NiSi2 (space group Fm-3m), single additional Si atom, kick-out configuration on an Ni site by RPBE + dilute-defect thermodynamics (remark: not checked against measurements; the real crystal may never be dilute in its defects) -> effective formation energy at low temperature (stoichiometric crystal) 3.29 eV